First-principles data

Formula, Symmetry, System, Functional, Remark, Result
tetragonal (P42/nmc) HfO2 with Ca on 6.25% of the cation sites and compensating vacancies on 3.12% of the O sites, -, "stress-free, one quasi-random Hf30Ca2O62 cell", r²SCAN+rVV10, "the tetragonal cell is distorted, and is tetragonal only on average", mean Born effective charge of Ca 2.54 e; mean Born effective charge of Hf 5.18 e; mean Born effective charge of O -2.59 e
Mo(PF3)4 adsorbed on the (110) facet of Mo5Si3 with Si as the terminating layer, -, -, r²SCAN+rVV10//rev-vdW-DF2, "the same calculation in rev-vdW-DF2 missed its lab check; some starts fell apart, so it may be short-lived", "formation energy (against Mo(s), HF(g), PH3(g) and H2(g)) -9.81 eV"
gas-phase ion-pair formation e⁻ + MoCl2(NMe2) → MoCl(NMe2)⁺ + Cl⁻ + e⁻, -, -, PBE0-D3(BJ)//ωB97X-D3(BJ), not checked against measurements, thermochemical threshold energy at 0 K 7.64 eV
CaNi2Ge2, I4/mmm, "(101) top surface, current along [010], single crystal with fully diffuse surfaces", r²SCAN + a Boltzmann size-effect model, not checked against measurements; its bulk resistivity comes from a calculation that missed its lab check, thin-film resistivity at 295 K (5 nm thick) 29.2 μΩ cm; thin-film resistivity at 295 K (10 nm thick) 24.2 μΩ cm; thin-film resistivity at 295 K (20 nm thick) 21.7 μΩ cm
aqueous cleavage of the Si-N bond of Si(OH)3-NH2 (a cluster model of silicon nitride) by acetic acid, -, "with 3 extra explicit water molecules and 1 M etchant, via an associative route", ωB97M-V/SMD//B3LYP-D4, this method missed its lab check; the change with temperature is unreliable; ωB97M-V's Si-N barriers are far below those from measured etch rates, "Gibbs energy barrier at 80 °C (largest rise from the reactants or any minimum reached first) 28.0 kJ/mol; log10 of the Eyring rate per bond in s⁻¹ (80 °C, 1 mol/L of etchant) 8.7"
Cl on Se's site in free-standing monolayer 2H-MoSe2, -, -, r²SCAN+rVV10 + SOC, such values missed their lab check, transition level above valence band (+1/0) 0.94 eV; transition level below conduction band (+1/0) 0.53 eV; transition level relative to the vacuum level (+1/0) -4.54 eV; transition level above valence band (0/-1) 1.65 eV; transition level below conduction band (0/-1) -0.19 eV; transition level relative to the vacuum level (0/-1) -3.83 eV
aqueous [Cu(C5H7O2)(OH)(H2O)2], -, "square pyramidal, doublet, ligand bound by 2 carbonyl O; ligand, in any protonation state: acetylacetonate", B3LYP-D4/C-PCM with no outer waters, -, O-H bond length of the most positive H 0.971 Å; zero-point energy 450.9 kJ/mol; coordination number of Cu 5
amorphous InGaZnO4 of low density (5.24 g/cm³), -, "In atom (bonded to 5 O; 3.61 Å from the defect) at an O vacancy holding one H (charge -1; as H on metal; the missing O was bonded to 1 In, 1 Ga and 1 Zn; nearest metals Ga at 1.7 Å, Zn at 1.9 Å, Zn at 2.9 Å, In at 3.2 Å and In at 3.6 Å)", DFT-r2SCAN, "not checked against measurements; a learned potential made the glass; it may ionize in a larger cell; metals trap two of the electrons, and in HSE06 such forms are almost never as stable as charge +1; without the cell's charged background, about 0.2 eV higher per unit of positive charge; with the core hole its sign may differ", initial-state In 1s binding-energy shift (relative to its element's mean in the defect-free film) -0.14 eV; initial-state In 1s binding-energy shift (relative to the same atom without the defect) -0.17 eV
clean (110)-oriented RuAl surface, -, "surface Ru atom (bonded to 6 Al and 4 Ru, and to Cl and W of the adsorbate; 0.2 Å above the adsorbate-free surface's top heavy atom; one of 2 alike) beside reacted WOCl4 (split into Cl3OW (on Al and Ru) and Cl (on Al and Ru)), adsorption density 1.00 nm⁻²", r²SCAN ΔSCF on r²SCAN+rVV10 geometries, "its lab check passed, but had no case like this; its calibration, in a metal, may not carry over; other products may be lower", "core-level Ru 3d5/2 binding energy (from the Fermi level, calibrated to one measured line) 279.17 eV"
"methylated amorphous SiO2 (a model of SiOCH), with 2.8 Si-CH3 and 1.4 OH per nm², carrying the product of O-H* + Ru(EtCp)(dmpd) → O-Ru(EtCp)* + Hdmpd", -, "reaction Ru(EtCp)* + H2 → RuH* + EtCpH, 1.45 nm² cell, gas at 10 Pa", transition-state theory on optB88-vdW//r²SCAN+rVV10, "not checked against measurements; a structure isn't fully relaxed; from a constrained structure, not a true saddle; one patch of a glass that a learned potential made; the precursor's own reaction is doubtful; the slab may have a lower form; with estimated vibrations", "log10 of the net rate per site in s⁻¹, ignoring competing reactions (150 °C) -38.5; log10 of the net rate per site in s⁻¹, ignoring competing reactions (250 °C) -29.6; log10 of the net rate per site in s⁻¹, ignoring competing reactions (350 °C) -23.7; log10 of the net rate per site in s⁻¹, ignoring competing reactions (450 °C) -19.4"
the aqueous equilibrium [Pb(H2O)6]²⁺ + C6H4N3⁻ ⇌ [Pb(C6H4N3)(H2O)4]⁺ + 2 H2O, -, "ligand, in any protonation state: benzotriazole", PBE0-D3(BJ)/SMD//B3LYP-D4 with 12 explicit outer waters, the same calculation in ωB97M-V/SMD missed its lab check; the method's mean absolute error on like measurements is 2.2 log units; a structure keeps a stray imaginary mode, log10 of the binding constant at 25 °C 3.6
gaseous CF2BrI, -, name: bromodifluoroiodomethane, ωB97X-D3(BJ), -, C-F distance (center to ligand) 1.337 Å; C-Br distance 1.926 Å; C-I distance 2.130 Å; Br-C-F angle 109 degrees; Br-C-I angle 112 degrees; F-C-F angle 108 degrees
4H-SiC/SiO2 heterostructure formed on the polar faces, -, "O vacancy (charge +2; 3.8 Å into the amorphous SiO2 from the interface at the C face (000-1) of 4H-SiC; nearest its centre are O at 2.3 Å, Si at 2.6 Å and O at 2.8 Å) in a stack", PBEsol on HSE06 geometries, atoms' shifts narrowly missed their lab check; one small model of the interface; atoms move off their sites, "initial-state O 1s binding-energy shift caused by the defect (one atom 2.3 Å from the defect's centre) 1.93 eV; initial-state Si 2p binding-energy shift caused by the defect (one atom 2.6 Å from the defect's centre) 1.76 eV; initial-state O 1s binding-energy shift caused by the defect (one atom 2.8 Å from the defect's centre) 1.43 eV; initial-state O 1s binding-energy shift caused by the defect (one atom 2.9 Å from the defect's centre) 1.73 eV; initial-state O 1s binding-energy shift caused by the defect (one atom 3.0 Å from the defect's centre, the 3rd highest in value of 3 sorts there) 0.96 eV; initial-state O 1s binding-energy shift caused by the defect (one atom 3.0 Å from the defect's centre, the 2nd highest in value of 3 sorts there) 1.15 eV"
bcc Mo(111) with one adsorbed F atom per cell, -, 155 Å² surface cell, PBEsol + Boltzmann transport, the same calculation in r2SCAN missed its lab check, "diffuseness 1 - p of electron scattering (share of drift momentum lost, 0 if specular) 0.967; added resistivity times thickness per surface of a thick film 10.88 μΩ cm nm; diffuse-scattering cross-section per defect 1.9 Å²; rise in resistivity times thickness over the clean surface's, scaled to one defect per nm² 0.21 μΩ cm nm"
MgO, Fm-3m, "C on O's site, charge 0, spin 1, about D3d symmetry, nucleus: O with 6 Mg at 2.10 to 2.14 Å, 2.97 Å from the atom with the most spin, mean of 6 alike", DFT-HSE06, -, isotropic ¹⁷O hyperfine coupling a -8.58 MHz; axial ¹⁷O hyperfine coupling b (A∥ = a + 2b) -3.31 MHz; quadrupole coupling eQVzz/h of ¹⁷O 0.32 MHz; field-gradient asymmetry η 0.40; net spin on the atom (in its Voronoi cell) 0.038 electrons; net s spin on the atom (in its PAW sphere) 0.002 electrons
V_N defect in the interface region of Si2N2O on Si(001), -, "z = 3.2 Å into a-Si2N2O (z = 0 at interface 2), bonding neighbors: 3 Si", DFT-r2SCAN, one site in one model; one charge is only metastable; the same calculation in HSE06 missed its lab check, transition level above valence band of Si (+1/0) 0.80 eV
PtSiTi, "Pnma, No. 62", "relaxed using the r2SCAN functional, b the shortest axis and c the longest", HSE06 + Boltzmann transport with a constant relaxation time, the same calculation in r2SCAN missed its lab check on Hall coefficients for a constant mean free path; a component's sign depends on the scattering that is assumed, ordinary weak-field Hall coefficient at 295 K (negative if electron-like) (field along a) -37.1 ×10⁻¹⁰ m³/C; ordinary weak-field Hall coefficient at 295 K (negative if electron-like) (field along b) 56.7 ×10⁻¹⁰ m³/C; ordinary weak-field Hall coefficient at 295 K (negative if electron-like) (field along c) -11.5 ×10⁻¹⁰ m³/C; ordinary weak-field Hall coefficient at 295 K (negative if electron-like) (averaged over directions) 2.73 ×10⁻¹⁰ m³/C
gas-phase dissociative electron attachment e⁻ + HfEtCl3 → HfCl3⁻ + C2H5, -, -, B2GP-PLYP-D3(BJ)//ωB97X-D3(BJ), not checked against measurements, thermochemical threshold energy at 0 K 1.86 eV
gaseous Co(acac)2, -, name: bis(acetylacetonato)cobalt, binary-encounter-Bethe (BEB) theory on Hartree-Fock orbitals with an ωB97M-V threshold, not checked against measurements; its ionization threshold is unsure; Hartree-Fock's electronic state may differ from DFT's, peak total electron-impact ionization cross section 29.6 Å²; electron energy at the peak of the ionization cross section 87 eV
reaction 2 CdCl2(s) = Cd2Cl4(g), -, "layered structure, space group R-3m, 1 formula unit per primitive cell", rev-vdW-DF2, "this method missed its lab check on differences between like compounds; probably too high, as the crystal has no thermal expansion or disorder", sublimation entropy at 298 K and 1 bar 232 J/(mol K)
fcc Cu(111) / Al-terminated Cmmm Al2Ti(001) junction, -, "bottom layer named first, 18:4 surface-cell coincidence, residual strain ≤ 2.5%, close-packed rows at 2° to those of the preceding crystal", DFT-r2SCAN, an idealized interface, net Bader charge per area of the lower Cu -6.6 e/nm²; net Bader charge per area of the upper Al2Ti 6.6 e/nm²
the Ta adatom on Si-terminated C40 TaSi2(10-10), -, top atoms shifted to the lowest form found in the cut's own cell, RPBE, not checked against measurements; its lowest form is Ta on Si's site plus Si adatom; this form of the face wouldn't be stable in equilibrium, "effective formation energy (against the bulk, stoichiometric crystal at 300 °C) 1.54 eV"
diamond-cubic Si Σ17 (530)/[001] symmetric tilt GB, -, -, DFT-HSE06, "from thin grains and few k-points, so it can be tenths of an eV off", computed band gap 1.17 eV; highest occupied level relative to the bulk valence band maximum -0.03 eV; lowest empty level relative to the bulk conduction band minimum 0.00 eV
α-silicon nitride, "P31c, No. 159", "substitutional Pd on the Si site, substitutional on Wyckoff letter c (multiplicity 6), nitrogen coordination number 4, mean neighbour distance 1.74 Å", DFT-r2SCAN, this charge state isn't settled, Bader charge of the Pd atom (defect charge 0) 1.06 e; Bader charge of the Pd atom (defect charge -1) 0.91 e; Bader charge of the Pd atom (defect charge -2) 0.73 e
OH on Rh(211), -, in-plane cell area 1.07 nm², rev-vdW-DF2, -, work function (7.5 per nm²) 4.87 eV; mean Bader charge per adsorbate (7.5 per nm²) -0.42 e; work function (11.2 per nm²) 5.68 eV; mean Bader charge per adsorbate (11.2 per nm²) -0.39 e; work function (15.0 per nm²) 5.83 eV; mean Bader charge per adsorbate (15.0 per nm²) -0.37 e
gaseous RuCp, -, name: (cyclopentadienyl)ruthenium, r²SCAN-D4//ωB97X-D3(BJ), -, vertical ionization energy 5.75 eV
amorphous In-Zn oxide (In:Zn = 2:1), -, "O atom (bonded to 4 In; 3.49 Å from the defect) at interstitial H (charge -1; as H on metal; nearest metals Zn at 1.6 Å, In at 2.1 Å, In at 3.1 Å, In at 3.6 Å and Zn at 3.6 Å)", DFT-r2SCAN, "such values missed their lab check; a learned potential made the glass; usually not the lowest form at this charge; the sign means little, as η is near 1", quadrupole coupling C_Q of ¹⁷O 2.11 MHz; field-gradient asymmetry η 0.97
unsupported 8-cation-layer Hf0.5Zr0.5O2 (-101) slab cleaved from the monoclinic P21/c phase, -, "layered Hf/Zr ordering, 4 adsorbed H2O per face, 35 Å² surface cell", LDA on r²SCAN+rVV10 geometries, not checked against measurements; some molecules are loosely bound and turn easily; sensitive to the arrangement of H, magnitude of the difference between its faces' vacuum levels 0.00 eV
reaction Ru(C6H6)(chd)* → Ru(cyclo[CCHCHCHCHCH])(chd)* + H* on Ru(0001) precovered with 1.3 C6H6 per nm², -, "1.59 nm² cell, chd: 1,3-cyclohexadiene", harmonic transition-state theory on rev-vdW-DF2, "this method missed its lab check on clean surfaces' barriers; the barrier may be too high, as the path starts above the reactants' lowest state; any barrier to entering the layer is left out", "log10 of the reaction probability per collision from the gas (300 °C, if the layer doesn't block it) 0.0"
germanium (Ge), -, "Si interstitial, electrically neutral", DFT-r2SCAN, -, distance from Si to Ge (the 5th nearest Ge) 3.06 Å; stretching force constant between Si and Ge (the 5th nearest Ge) 0.6 eV/Å²; distance from Si to Ge (the 6th to 7th nearest Ge) 3.10 Å; stretching force constant between Si and Ge (the 6th to 7th nearest Ge) 0.5 eV/Å²
capture of a free electron by vapor-phase SnF(NH2) with dissociation to SnF⁻ + NH2, -, -, ωB97M-V//ωB97X-D3(BJ), not checked against measurements, thermochemical threshold energy at 0 K 2.28 eV
TiCl4/purge/Si2H6/purge sequence for thermal ALD of TiSi2 on Si-terminated C49-TiSi2(021) (cell with a < c < b), -, "doses: 10 Pa for 2 s then 100 Pa for 10 s, with 5 s purges", a mean-field microkinetic model on r²SCAN+rVV10//rev-vdW-DF2 (worse than guessing on published processes), "this model missed its lab check; some by-products' volatility is assumed; no growth of TiSi2; that may be false, as this functional puts deposition too far uphill", net Si growth per cycle (400 °C) -0.025 atoms/nm²; net Ti growth per cycle (400 °C) -0.013 atoms/nm²